First-principles data

crystal & space group & method & result \\
\hline
InGaO3 & R32 & PBEsol & lowest q = 0 optical phonon frequency ν$_{opt}$ (minus sign if imaginary) 128.9 cm^-1; average lattice thermal conductivity at 300 K 8.673 W/m-K; lattice thermal conductivity perpendicular to the c axis at 300 K 8.916 W/m-K; κ$_{ph}$ ∥ c at 300 K 8.188 W/m-K; lattice thermal conductivity (κ$_{xx}$ + κ$_{yy}$ + κ$_{zz}$)/3 at 300 K with one isotope per element 8.694 W/m-K \\
Ba$_4$FeCuO$_6$ & #12 & HSE06 & E$_f$ -2.19 eV per atom \\